Simulation summary

With GGA-PBEsol, we obtain for Eu3CdO4 (space group Pm-3m, cubic) a magnetic moment per atom of 2.57 μB/atom. Calculations on ordered Hf0.25Zr0.75 (space group P6_3/mmc, hexagonal) (-1.6% biaxial strain in the (0001) plane) with GGA-PBEsol yield a V/N of 21.8 Å³ per atom.